Crystal & Symmetry & Case & Theory & Remark & Result \\
\hline
Zn2SeS & P-4m2 & - & HSE06 & - & calculated band-gap energy 2.7 eV \\
Chevrel-phase SmMo6S8 & - & - & r2SCAN, from the optical spectrum & - & Drude plasma frequency 1.45 eV \\
orthorhombic perovskite calcium iridate & - & - & r2SCAN & - & shear modulus G 72 GPa; Young's modulus 191 GPa \\
Cs2K & I4/mmm, No. 139 & - & isotropic Eliashberg theory in r2SCAN & - & T_c (isotropic Migdal–Eliashberg) 0.0 K \\
PdZrF6 & R-3 & - & r2SCAN & - & maximum phonon frequency ω_max at the Gamma point (no NAC) 618 cm^-1; fraction of the total IR intensity in the strongest line 51 %; integrated intensity of the strongest infrared band 1677 km/mol per formula unit; summed intensity of all IR-active modes per unit volume 26.64 km/mol per Å³; wavenumber of the most intense infrared absorption band 468 cm^-1 \\
ZrSnO4 & P2/c, No. 13 & element: Zr & harmonic phonons in HSE06 (as a correction to r2SCAN's) & - & lowest HSE06 optical phonon frequency at Γ (negative if imaginary) 139 cm^-1; maximum HSE06 phonon frequency at Γ (no NAC) 761 cm^-1; HSE06 frequency of the lowest cell-doubling zone-boundary mode (imaginary modes shown as negative) 77 cm^-1; HSE06 most negative phonon frequency (0 if no imaginary modes) 0 cm^-1; phonon ω_max (HSE06) 767 cm^-1; HSE06 mean phonon frequency ⟨ω⟩ 374 cm^-1 \\
ordered Cd0.5Zn0.5Sb & P212121, No. 19 & - & r2SCAN+rVV10 & - & compression modulus 52 GPa \\
Sc2ZrCo & Pnma & - & PBEsol & - & volume 19 Å³/atom \\
Mn3TeO6 & R-3 & - & r2SCAN & - & E_f -1.7 eV atom⁻¹ \\
MgCdSi2P4 & I-4, No. 82 & - & full matrix elements in PBEsol, on HSE06's bands & - & hole mobility calculated with full matrix elements 170 cm²/Vs \\
Zr2Fe3Si & P63/mmc, No. 194 & (11-21) slab & r2SCAN & - & surface energy γ 2.4 J/m2 \\
Dy2O2(CN2) & P-3m1, No. 164 & - & r2SCAN & 4f moments left out & magnetic moment 0.0 μB per atom \\
La2Y2Rh3 & C2/m & spin-orbit: if heavy & r2SCAN & - & r2SCAN square-wire resistivity ρ (w = 8 nm, T = 300 K, any SOC correction included) 55.4 uOhm cm \\
layered perovskite strontium pyroniobate & Cmc21, No. 36 & - & r2SCAN & - & shear modulus G 62 GPa; Young's modulus 155 GPa \\
Ga2As2Te5 & C2/m, No. 12 & - & r2SCAN+rVV10 & - & volume 28 Å³/atom \\
Ca2CdAs2 & Cmc21, No. 36 & (150) slab & r2SCAN & - & surface energy γ 0.8 J/m2 \\
tetragonal BaNi2As2 & I4/mmm, No. 139 & - & r2SCAN+rVV10, for the best-conducting or the mean polarisation & above a zero of ε1 at 1.68 eV that is too damped to count & first plasmon energy E_p (best-conducting or mean polarisation) 12.93 eV \\
Ga4TiO8 & C2/m & - & Boltzmann equation in r2SCAN & - & ratio of coherence conductivity κ_c to total lattice thermal conductivity κ_L at 300 K (BTE with the r2SCAN functional) 5.05 %; highest-to-lowest directional ratio of lattice thermal conductivity κ_l at 300 K obtained by solving the BTE with r2SCAN force constants 3.27; lattice thermal conductivity along the least conductive direction at 300 K (BTE, r2SCAN) 5.25 W/(m·K); average frequency-normalised phonon linewidth at 300 K (Boltzmann transport, r2SCAN) 2.30 %; average κ_L (r2SCAN, 300 K) 10.08 W/(m·K) \\
Cs2AgZn2 & R-3m & - & r2SCAN & - & mass per unit volume 3.96 g/cm^3; decomposition energy (negative if stable) 37 meV atom⁻¹; cohesive energy (E_coh) 1.43 eV atom⁻¹; electronic density of states at the Fermi level N(E_F) 0.57 per eV per atom \\
Sc8TiN6 & R-3 & - & r2SCAN & - & shear modulus G 79 GPa; Young's modulus 197 GPa \\
Ti3SiC2 & P63/mmc & - & r2SCAN & - & bandwidth of hyperbolic dispersion 0.00 eV; C* 2; CIELAB lightness 77; a* 0.00; b* 2; plasma energy (minimum over polarisation directions) 4.02 eV \\
Lu2Pd3Ga & P-3m1, No. 164 & (0001) slab & r2SCAN & - & surface energy γ 1.1 J/m2 \\
MgCd2Te3 & Cc & - & r2SCAN+rVV10 & without LO-TO splitting & ω_max(Γ) 259 cm^-1 \\
strontium dialuminate & C2/c, No. 15 & (100) slab & r2SCAN & - & ionisation energy 5.5 eV \\